First-principles data

Within HSE06 hybrid DFT, intermetallic FeCo3Ag in Cmcm (constrained to the FePd3Ag lattice) is found to have a theoretical band gap of 0.0 eV.

Cu8SnGe in P422 (+1% uniaxial strain along [110]) was studied in PBEsol+SOC, where its theoretical band gap equals 0.0 eV.